Calculated properties

| Compound | Space group | Theory | Result |
|---|---|---|---|
| Ta2MoTe6 | Cm | r2SCAN+rVV10 | formation energy -0.36 eV per atom |
| MgHgUI6 | P312 | r2SCAN+rVV10 | uranium site moment 2.10 μB; iodine site moment -0.03 μB |
| Cs$_{2}$CaPd$_{3}$F$_{12}$ | R$\bar{3}$m | r²SCAN | Ca 3d partial density of states at the Fermi level per eV per Ca atom 0.005; Pd 4d partial density of states at the Fermi level per eV per Pd atom 0.19; F 2p partial density of states at the Fermi level per eV per F atom 0.032 |
| K$_{2}$VI$_{5}$ | C2 | r2SCAN+U+rVV10 | magnetization M 0.00 μB per atom |
| Sr$_{2}$Pt$_{4}$Ge$_{3}$Si | P$\bar{4}$m2 | r²SCAN | imaginary part of the interband dielectric function at 3 eV 7.1; imaginary part of the interband dielectric function at 5 eV 5.8 |
| TaMnPd$_{14}$ | P4/mmm | r²SCAN | plasma frequency 4.06 eV; v$_{F}$,rms 3.38 ×10⁵ m/s; λ × ρ$_{0}$ 12.7 ×10⁻¹⁶ Ω m²; minimum plasma energy ħω_p 3.70 eV; ω$_{p}$,max 4.23 eV; ρλ product along the best axis 12.0 ×10⁻¹⁶ Ω m² |
| CuGa8 | I4/mmm | r²SCAN | first-neighbor distance r(Ga–Ga) 2.75 Å; NN Cu–Ga separation 2.80 Å |
| Ca$_{2}$Zn$_{4}$In$_{3}$Al | P$\bar{4}$m2 | r²SCAN | electric field gradient V$_{zz}$ at Ca 1.14 ×10²¹ V/m²; η$_{Q}$(Ca) 0.15; modulus of the calcium nuclear quadrupole coupling e²Qq/h 1.13 MHz; highest-frequency Ca NQR line 0.241 MHz; electric field gradient V$_{zz}$ at Al -1.45 ×10²¹ V/m²; η$_{Q}$(Al) 0.00 |